Calculated properties

When O vacancy in the vicinity of the a-InGa<sub>3</sub>Zn<sub>2</sub>O<sub>8</sub>/a-HfO<sub>2</sub> interface (site in the amorphous HfO<sub>2</sub> film, 5.5 Å off interface 2, CN = 4 (Hf)) is calculated with TASK (remark: one site in one model; shallow levels aren't counted; a nearby site is lower; a lower state of another sort isn't counted; a lower structure may be missing), the stable charge with the Fermi level at the VBM of amorphous InGa3Zn2O8 is 2 e and the stable charge with the Fermi level at the CBM of amorphous InGa3Zn2O8 is 1 e. We ran HSE06 hybrid DFT on O_i near the a-Al<sub>2</sub>O<sub>3</sub>/a-InGa<sub>3</sub>Zn<sub>2</sub>O<sub>8</sub> interface (1.2 Å into the amorphous Al2O3 from interface 2, bonded to 1 Ga + 1 O + 1 Zn at charge +2, bonded to 2 Al + 1 Zn at charge -2) (remark: one site in one model; shallow levels aren't counted; includes a wider rearrangement of the stack; its depth differs with its charge) and found that its stable charge with the Fermi level at the VBM of amorphous InGa3Zn2O8 is 2 e and its stable charge with the Fermi level at the CBM of amorphous InGa3Zn2O8 is -2 e.